Within r2SCAN+rVV10, a single Al atom adsorbed on W(100) (remark: the slab's magnetism may be an artefact) is found to have a nearest-neighbour distance to W at the saddle point for the most facile hop of 2.58 angstrom, a height h at the TS of the most favorable hop, above the top atom of the clean surface of 1.84 angstrom, a Bader charge at the saddle point for the most favorable hop of 0.63 e and an absolute Hirshfeld spin moment of the adatom at the saddle point of the easiest hop of 0.00 μB.